Calculated properties

rhombohedral BaTiO3 (R3m), interstitial Na by r2SCAN -> distance from the Na atom to its nearest neighbour, O (charge +1) 2.06 Å